PBEsol ΔSCF on r²SCAN+rVV10 geometries gives a surface Hf atom (bonded to 3 O and 2 F, and to F of the adsorbate; 3.4 Å below the adsorbate-free surface's top heavy atom) beside reacted NF3 (split into NO (with O from the slab, with no bond to the surface) and 3 × F (on Hf)) on non-crystalline HfO₂ carrying 6.7 fluorine atoms per nm² of surface (at a coverage of 0.84/nm²) (remark: its lab check passed, but had no case like this; one small patch, and a learned potential made the glass; the surface is metastable, as it has a lower form; other products may be lower; less sure for a transition metal in a compound) a core-level Hf 4f7/2 binding-energy shift (relative to the substrate's own line) of 1.08 eV.
HSE06 ΔSCF on r²SCAN+rVV10 geometries gives an O atom (in C7H9O3Ru; bonded to O and C; one of 2 alike) of the adsorbed product of the step O-Ru(EtCp)* + O3 → O-Ru(EtCpO3)* (earlier: Ru(EtCp)(dmpd) binds at O-H and loses dmpd as Hdmpd; dmpd = 2,4-dimethylpentadienyl) on α-cristobalite SiO₂(101) slab with single (Q3) silanols at a coverage of 4.9 nm⁻² (at a coverage of 0.61/nm²) (remark: its lab check passed, but had no case like this; the product may have lower forms; less sure, as electrons probably drifted into a level that the hole pulls down) a core-level O 1s binding energy (from the vacuum level of the adsorbate-free surface, calibrated to one measured line) of 539.25 eV and a core-level O 1s binding-energy shift (relative to the substrate's own line) of 1.30 eV.